First-principles data

Calculations on the reaction O-H* + O-SnI3* → (O)2SnI2* + HI (later ligand exchange; following O-H* + SnI4 → O-SnI3* + HI; the grafted Sn is bonded to one O and one OH of the surface) on hydroxylated rutile SnO2(110) with 4.7 terminal and 4.7 bridging OH groups per nm² (1.29 nm² cell) with HSE06-D3(BJ)//r2SCAN+rVV10 (remark: r2SCAN+rVV10 missed its lab check on barriers; a lower path may exist; sensitive to the slab's thickness; the saddle may be that of another motion) yield an activation barrier of 1.22 eV, a reverse barrier (largest rise from a minimum to a saddle) of 0.03 eV and an overall barrier (largest rise from any state to a later one, desorption included) of 1.57 eV.
With r2SCAN on r2SCAN+rVV10 geometries, we obtain for the reaction Se-Se + HF → Se-F + H-Se of one molecule with one Se-Se bond in a-As2Se3 (at the bond with the lowest transition state found) (remark: barely checked against measurements; a learned potential made the glass; probably about 0.2 eV too low, to judge by coupled cluster on molecules; the attacked bond doesn't fully break; a higher saddle may lie on the way) an activation barrier (from the molecule's lowest state beside the bond) of 1.93 eV.
Calculations on the reaction CoCp(CO)2 → Co(C5H5)(CO)* + CO (neutral ligand's displacement) on low-cristobalite SiO2(101) with 4.9 single silanol groups per square nanometre (1.63 nm² cell) with HSE06-D3(BJ)//r2SCAN+rVV10 (remark: not checked against measurements) yield an activation barrier (from the adsorbed state) of 1.81 eV, a transition-state energy (relative to the separated reactants) of 1.01 eV, a reverse barrier (from the adsorbed products) of 0.05 eV and an overall barrier (largest rise from any state to a later one, desorption included) of 1.97 eV.
Calculations on the ligand transfer F* + HCOOH → HCOO* + HF, which hands HCOO to a top Zn atom (originally bonded to 5 F) on ZnF2(110) (1.65 nm² cell) with RPBE//r2SCAN+rVV10 (remark: r2SCAN+rVV10 missed its lab check on barriers) yield an activation barrier (from the adsorbed state) of 1.15 eV, a transition-state energy (relative to the separated reactants) of 0.51 eV and a reverse barrier (from the adsorbed products) of 0.45 eV.
Calculations on the etch step CHF3(g) → CHF2 (on 1 O) + F (on 1 Ga), with the surface's O-Ga parted (CHF3 breaking its C-F bond) on bare amorphous InGaZnO4 (1.16 nm² cell) with RPBE//r2SCAN+rVV10 (remark: not checked against measurements; a lower path may exist; one patch of a glass that a learned potential made) yield an activation barrier (from the adsorbed state) of 1.90 eV, a transition-state energy (relative to the separated reactants) of 1.87 eV and a reverse barrier of 2.94 eV.
With RPBE//r2SCAN+rVV10, we obtain for the etch step (*N)2SiF2 + HCl(g) + NH3(g) → (*N)SiClF2 + *NH + NH3(g) (HCl breaking the Si-N back bond, with NH3 as the proton's relay; once the site has reacted with 1 HF; the site also has a dative bond to *NH2) on β-Si3N4(0001) with surface group densities of 6.0 nm⁻² for NH2 and 6.0 nm⁻² for NH (1.50 nm² cell) (remark: r2SCAN+rVV10 missed its lab check on barriers; a higher saddle may lie on the way; other bonds change too; the saddle covers only a later part of the step) an activation barrier (from the adsorbed state) of 3.43 eV and a transition-state energy (relative to the separated reactants) of 2.70 eV.
With r2SCAN+rVV10, we obtain for the reaction O-H* + SiH3(NiPr2) → O-SiH3* + HNiPr2 (first ligand exchange) on hydroxylated hexagonal-phase La2O3 (0001) (OH coverage = 10.0 nm⁻²) (1.20 nm² cell) (remark: this method missed its lab check on barriers; a higher saddle may lie on the way) an activation barrier (from the adsorbed state) of 0.20 eV, a transition-state energy (relative to the separated reactants) of -0.68 eV, a reverse barrier (from the adsorbed products) of 0.87 eV and an overall barrier (largest rise from any state to a later one, desorption included) of 0.41 eV.
Calculations on the ligand transfer F* + GaCl3 → Cl* + GaFCl2, which hands Cl to a top Hf atom (originally bonded to 5 F and 1 O) on amorphous HfO2 with 6.7 F/nm² (1.19 nm² cell) with RPBE//r2SCAN+rVV10 (remark: r2SCAN+rVV10 missed its lab check on barriers; a higher saddle may lie on the way; a lower path may exist; one patch of a glass that a learned potential made; the barrier may be largely the molecule's release from another site; the surface is metastable, as it has a lower form) yield an activation barrier (from the adsorbed state) of 0.81 eV, a transition-state energy (relative to the separated reactants) of 0.55 eV and a reverse barrier (from the adsorbed products) of 0.44 eV.
Calculations on the reaction O-H* + (O)2SiH(NMe2)* → (O)3SiH* + HNMe2 (later ligand exchange; following O-H* + SiH(NMe2)3 → O-SiH(NMe2)2* + HNMe2 and then O-H* + O-SiH(NMe2)2* → (O)2SiH(NMe2)* + HNMe2; the grafted Si is bonded to two O of the surface) on hydroxylated α-Al2O3(0001), with 15.3 bridging OH per nm² (1.37 nm² cell) with RPBE//r2SCAN+rVV10 (remark: r2SCAN+rVV10 missed its lab check on barriers; a higher saddle may lie on the way) yield an activation barrier of 0.76 eV.
Calculations on the ligand transfer O* + SF4 → O-SF3* + F*, which hands F to a top Ni atom (originally bonded to 5 O) on clean NiO(100) (1.38 nm² cell) with r2SCAN+rVV10 (remark: not checked against measurements; a lower path may exist) yield an activation barrier (from the adsorbed state) of 0.55 eV, a transition-state energy (relative to the separated reactants) of -0.62 eV, a reverse barrier of 0.21 eV and an overall barrier (largest rise from any state to a later one) of 0.55 eV.
With rev-vdW-DF2//r2SCAN+rVV10, we obtain for the ligand transfer F* + Al(CH3)3 → CH3* + AlF(CH3)2, which hands CH3 to a top Hf atom (originally bonded to 6 F; already with 2 CH3 in place of as many F) on HfF4(100) (1.52 nm² cell) (remark: r2SCAN+rVV10 missed its lab check on barriers; a higher saddle may lie on the way; a lower path may exist; the barrier may be largely the molecule's release from another site; the saddle covers only part of the step; the saddle may be that of another motion) an activation barrier (from the adsorbed state) of 1.65 eV and a transition-state energy (relative to the separated reactants) of 0.59 eV.
With r2SCAN+rVV10, we obtain for the reaction O-H* + O-AlMe(OiPr)* → (O)2Al(OiPr)* + CH4 (later ligand exchange; following O-H* + AlMe2(OiPr) → O-AlMe(OiPr)* + CH4; the grafted Al is bonded to one O and one OH of the surface) on amorphous Ta2O5 with 4.7 OH per nm² (1.27 nm² cell) (remark: this method missed its lab check on barriers; may be largely strain; one patch of a glass that a learned potential made) an activation barrier of 0.86 eV and a reverse barrier (from the adsorbed products) of 1.40 eV.
With ωB97M-V//r2SCAN+rVV10, we obtain for the etch step *InBr + Br2(g) → *InBr-Br + Br (on 1 P), where Br is shared with In (Br2 splitting its Br-Br bond; once the site has reacted with 1 Br2) on clean InP(110) (1.47 nm² cell) (remark: not checked against measurements; a higher saddle may lie on the way; a lower path may exist; the saddle covers only a later part of the step) an activation barrier (from the start of the path) of 0.60 eV and a transition-state energy (relative to the separated reactants) of -1.78 eV.
With rev-vdW-DF2//r2SCAN+rVV10, we obtain for the reaction W(CO)6 → W(CO)5* + CO* (dissociative adsorption) on bare Au(111) (1.16 nm² cell) (remark: r2SCAN+rVV10 missed its lab check on barriers; a barrierless path may exist) an activation barrier (from the adsorbed state) of 0.82 eV, a transition-state energy (relative to the separated reactants) of 0.51 eV, a reverse barrier of 0.84 eV and an overall barrier (largest rise from any state to a later one) of 0.82 eV.
With r2SCAN+rVV10, we obtain for the reaction Ge2H6(g) → Ge2H5* + H* (dissociative adsorption) at the two atoms of the upper terrace's last dimer (bare Si and bare Si) on clean Si(001)-(2×1) with rebonded SB steps (4.73 nm² cell) (remark: this method missed its lab check on barriers; the steps were kept buckled, though a level form with spins is lower in some methods) an activation barrier (from the adsorbed state) of 0.47 eV, a transition-state energy (relative to the separated reactants) of -0.27 eV, a reverse barrier of 2.17 eV and an overall barrier (largest rise from any state to a later one) of 0.47 eV.
Calculations on the etch step (*GeH)(*Si)2Si(OH) + H2O(g) → (*Si)2Si(OH)2 + *GeH2 (H2O breaking the Si-Ge dimer bond) on Si0.5Ge0.5(100) with Si–Ge dimers carrying OH on Si and H on Ge, on alternate sides of the row (at a site where one Si atom starts bonded to O at 1.66, Si at 2.35, Si at 2.37, Ge at 2.47 Å, 1.22 nm² cell) with RPBE//r2SCAN+rVV10 (remark: r2SCAN+rVV10 missed its lab check on barriers; one random arrangement of the alloy) yield an activation barrier (from the adsorbed state) of 1.40 eV, a transition-state energy (relative to the separated reactants) of 1.22 eV and a reverse barrier of 1.56 eV.
With RPBE//r2SCAN+rVV10, we obtain for the reaction SiH2Cl2 → SiH2Cl* + Cl* (dissociative adsorption) on bare Cu(100) (1.01 nm² cell) (remark: r2SCAN+rVV10 missed its lab check on barriers) an activation barrier (from the adsorbed state) of 0.26 eV, a transition-state energy (relative to the separated reactants) of 0.64 eV, a reverse barrier of 0.72 eV and an overall barrier (largest rise from any state to a later one) of 0.64 eV.
With HSE06-D3(BJ)//r2SCAN+rVV10, we obtain for the reaction Te (adatom) + As (top layer) → Te (top layer) + As (adatom) (an adatom's exchange into the top layer) on clean AlAs (110) (1.36 nm² cell) (remark: not checked against measurements) an activation barrier of 0.79 eV and a reverse barrier of 0.62 eV.
With rev-vdW-DF2//r2SCAN+rVV10, we obtain for the etch step (*Ge)SiI3 + H2O(g) → *GeH + SiI3(OH)(g) (H2O breaking the last Si-Ge back bond) on slab of Ge(111) whose top-layer atoms are each capped with one H (1.25 nm² cell) (remark: r2SCAN+rVV10 missed its lab check on barriers) an activation barrier (from the adsorbed state) of 1.58 eV, a transition-state energy (relative to the separated reactants) of 1.37 eV, a reverse barrier (from the adsorbed products) of 1.88 eV and an overall barrier (largest rise from any state to a later one, desorption included) of 1.58 eV.
Calculations on the etch step (*N)(*O)2Si(NH2) + HF(g) → (*O)2SiF(NH2) + *NH (HF breaking the Si-N back bond) on amorphous Si2N2O with surface concentrations [NH2] = 1.7 nm⁻², [OH] = 3.4 nm⁻² and [NH] = 3.4 nm⁻² (at the Si that starts bonded to O at 1.63, O at 1.64, N at 1.71 and N at 1.72 Å, whose 1.72 Å bond breaks, 1.18 nm² cell) with rev-vdW-DF2//r2SCAN+rVV10 (remark: r2SCAN+rVV10 missed its lab check on barriers; a lower path may exist; its edge-sharing tetrahedra may be unusually reactive; one patch of a glass that a learned potential made; one site of one small amorphous model; the surface is metastable, as it has a lower form) yield an activation barrier (from the adsorbed state) of 1.35 eV, a transition-state energy (relative to the separated reactants) of 0.41 eV and a reverse barrier of 0.91 eV.
With rev-vdW-DF2//r2SCAN+rVV10, we obtain for the reaction O-H* + AlMe2(OiPr) → O-AlMe(OiPr)* + CH4 (first ligand exchange) on hydroxylated monoclinic ZrO2(-111), with 2.3 terminal OH, 2.3 bridging OH and 2.3 H2O per nm² (1.33 nm² cell) (remark: r2SCAN+rVV10 missed its lab check on barriers; other bonds change too) an activation barrier (from the adsorbed state) of 0.58 eV.
Calculations on the ligand transfer F* + Al(C2H5)3 → C2H5* + AlF(C2H5)2, which hands C2H5 to a top La atom (originally bonded to 9 F) on LaF3(0001) (1.33 nm² cell) with HSE06-D3(BJ)//r2SCAN+rVV10 (remark: r2SCAN+rVV10 missed its lab check on barriers; a higher saddle may lie on the way; a lower path may exist) yield an activation barrier (from the adsorbed state) of 1.63 eV, a transition-state energy (relative to the separated reactants) of -0.15 eV, a reverse barrier (from the adsorbed products) of 0.44 eV and an overall barrier (largest rise from any state to a later one, desorption included) of 2.59 eV.
With HSE06-D3(BJ)//r2SCAN+rVV10, we obtain for the ligand transfer F* + GaCl3 → Cl* + GaFCl2, which hands Cl to a top Zr atom (originally bonded to 6 F) on β-ZrF4(-111) (1.80 nm² cell) (remark: r2SCAN+rVV10 missed its lab check on barriers; a higher saddle may lie on the way; a lower path may exist; the barrier may be largely the molecule's release from another site) an activation barrier (from the adsorbed state) of 0.72 eV, a transition-state energy (relative to the separated reactants) of -0.41 eV, a reverse barrier (from the adsorbed products) of 0.11 eV and an overall barrier (largest rise from any state to a later one, desorption included) of 1.75 eV.
With rev-vdW-DF2//r2SCAN+rVV10, we obtain for the reaction Al(CH3)3(g) + NH2* → NH(Al(CH3)2)* + CH4(g) (exchange with a surface group; the two bonds swap partners) at a surface Al atom on otherwise clean AlN(10-10) (a neighbouring N bears H, 1.23 nm² cell) (remark: not checked against measurements) an activation barrier (from the adsorbed state) of 1.62 eV, a transition-state energy (relative to the separated reactants) of -0.48 eV and a reverse barrier (from the adsorbed products) of 2.20 eV.
With RPBE//r2SCAN+rVV10, we obtain for the reaction C(CH3)3* → H* + CH2C(CH3)2(g) (β-hydride elimination; the group's β H atom goes to the Al atom that bore the alkyl) at two bonded surface atoms (Al-C(CH3)3 and bare As) on AlAs (110) surface, otherwise clean (1.36 nm² cell) (remark: not checked against measurements; a lower path may exist; the saddle covers only part of the step) an activation barrier of 0.87 eV and a reverse barrier (from the adsorbed products) of 0.31 eV.
With PBE0-D3(BJ) on r2SCAN+rVV10 geometries, we obtain for the reaction Al-O + CH3OH → Al-OCH3 + H-O of one molecule with one Al-O bond in a-LaAlO3 (at one 1.72 Å bond picked for a low transition state, with the attacked Al bonded to 4 O, and the leaving O to 1 Al and 2 La at angles of 103° and 143° to the bond) (remark: barely checked against measurements; a learned potential made the glass; other bonds change too; probably about 0.2 eV too low, to judge by coupled cluster on molecules; the search is unsure in glasses with a metal; includes the molecule's move from another atom, where it may react more easily; the attacked bond doesn't fully break; a higher saddle may lie on the way) an activation barrier (from the molecule's lowest state beside the bond) of 0.55 eV.
With r2SCAN+rVV10, we obtain for the reaction Ga(C2H5)3(g) → Ga(C2H5)2* + C2H5* (dissociative adsorption; Ga(C2H5)2 goes to the As atom and C2H5 to the In atom) at two bonded surface atoms (bare In and bare As) on clean InAs (110) (1.57 nm² cell) (remark: this method missed its lab check on barriers; a higher saddle may lie on the way; a lower path may exist) an activation barrier (from the adsorbed state) of 0.49 eV, a transition-state energy (relative to the separated reactants) of -0.87 eV, a reverse barrier of 0.51 eV and an overall barrier (largest rise from any state to a later one) of 0.49 eV.
Calculations on the reaction Sn (second layer) + Si (top layer) → Sn (top layer) + Si (second layer) (direct exchange between the top two layers; the two bonded atoms swap places directly, with no adatom or vacancy to help) on hydrogen-covered silicon (001)-2×1 surface with its in-plane lattice parameter changed by +3.0% (2.51 nm² cell) with HSE06-D3(BJ)//r2SCAN+rVV10 (remark: not checked against measurements) yield an activation barrier (largest rise from a minimum to a saddle) of 3.24 eV and a reverse barrier (largest rise from a minimum to a saddle) of 3.07 eV.
Calculations on the etch step *RuO2 + *F → RuO2F(g) (the Ru is an adatom, and takes F from the terrace) on Ru(10-10) with a terrace F coverage of 1.1 nm⁻² (0.92 nm² cell) with r2SCAN+rVV10 (remark: not checked against measurements; its electronic state is in doubt; r2SCAN+rVV10's magnetism here may be an artefact) yield an activation barrier of 0.74 eV and a reverse barrier (from the adsorbed products) of 0.19 eV.
Calculations on the reaction Zn(C2H5)2(g) → ZnC2H5* + C2H5* (dissociative adsorption) at two atoms of one trimer (bare As and bare As) on bare GaAs(111)B-(2×2) (1.66 nm² cell) with RPBE//r2SCAN+rVV10 (remark: r2SCAN+rVV10 missed its lab check on barriers) yield an activation barrier (from the adsorbed state) of 1.03 eV, a transition-state energy (relative to the separated reactants) of 1.54 eV, a reverse barrier of 1.50 eV and an overall barrier (largest rise from any state to a later one) of 1.54 eV.
With r2SCAN+rVV10, we obtain for the etch step Br2(g) → Br (on 1 O) + Br (on 3 Y) (Br2 breaking its Br-Br bond) on Y2O3(111) (bixbyite, Ia-3, clean surface) (1.94 nm² cell) (remark: not checked against measurements; no saddle was found) an activation barrier (from the start of the path) of 0.00 eV.
With rev-vdW-DF2//r2SCAN+rVV10, we obtain for the reaction (O)2Ti(NMe2)2* + H2O → (O)2Ti(NMe2)(OH)* + HNMe2 (co-reactant's ligand exchange; following O-H* + Ti(NMe2)4 → O-Ti(NMe2)3* + HNMe2 and then O-H* + O-Ti(NMe2)3* → (O)2Ti(NMe2)2* + HNMe2; the grafted Ti is bonded to two O of the surface) on hydroxylated anatase TiO2(001), with 4.7 terminal OH per nm² (1.28 nm² cell) (remark: r2SCAN+rVV10 missed its lab check on barriers; other bonds change too; the starting fragment isn't quite the equation's) an activation barrier (largest rise from a minimum to a saddle) of 0.78 eV.